[the study of doping limits (r2SCAN+rVV10, against HSE06's band edges)] rhombohedral K₂Sn₂O₃: CBM energy minus n-type Fermi-level pinning energy = -0.04 eV, E_pin(p-type) − E_VBM = -0.74 eV, doping limit (lesser of n-type and p-type) = -0.74 eV
[the study of doping limits (r2SCAN+rVV10, against HSE06's band edges)] ordered Mg₀.₂₅Zn₀.₇₅S (P4̄3m, No. 215): CBM energy minus n-type Fermi-level pinning energy = 0.19 eV, E_pin(p-type) − E_VBM = -0.08 eV
[the study of doping limits (r2SCAN+rVV10, against HSE06's band edges)] LiGe₂N₃ (Cmc2₁, No. 36): CBM energy minus n-type Fermi-level pinning energy = 0.51 eV, E_pin(p-type) − E_VBM = 1.54 eV
[the study of doping limits (r2SCAN+rVV10, against HSE06's band edges)] potassium tetraselenoantimonate (K₃SbSe₄) (R3c, No. 161): CBM energy minus n-type Fermi-level pinning energy = 0.12 eV
[the study of doping limits (r2SCAN, against HSE06's band edges)] BaAlBO₄ (P2₁/c, No. 14): CBM energy minus n-type Fermi-level pinning energy = 0.46 eV
[the study of doping limits (r2SCAN, against HSE06's band edges)] YInO3 (R-3): CBM energy minus n-type Fermi-level pinning energy = 0.21 eV, E_pin(p-type) − E_VBM = 0.93 eV
[the study of doping limits (r2SCAN, against HSE06's band edges)] Sr₂SiS₄ (P2₁/m, No. 11): CBM energy minus n-type Fermi-level pinning energy = 1.42 eV
[the study of doping limits (r2SCAN+rVV10, against HSE06's band edges)] RbNdSe₂ (rubidium neodymium selenide) (R3̄m, No. 166): CBM energy minus n-type Fermi-level pinning energy = -0.69 eV, E_pin(p-type) − E_VBM = 0.06 eV
[the study of doping limits (r2SCAN+rVV10, against HSE06's band edges)] Nd₂TeS₂ (P3̄m1, No. 164): CBM energy minus n-type Fermi-level pinning energy = -0.38 eV, E_pin(p-type) − E_VBM = 0.35 eV, higher of the two doping limits, each measured into the gap from its band edge = 0.35 eV
[the study of doping limits (r2SCAN, against HSE06's band edges)] La6WO12 (R-3): CBM energy minus n-type Fermi-level pinning energy = 1.02 eV, E_pin(p-type) − E_VBM = 1.20 eV
[the study of doping limits (r2SCAN+rVV10, against HSE06's band edges)] Ba₂LaAg₅Se₆ (barium lanthanum silver selenide) (C2/m, No. 12): CBM energy minus n-type Fermi-level pinning energy = 0.721 eV
[the study of doping limits (r2SCAN+rVV10, against HSE06's band edges)] chalcopyrite silver aluminium selenide: CBM energy minus n-type Fermi-level pinning energy = 0.92 eV, E_pin(p-type) − E_VBM = -0.12 eV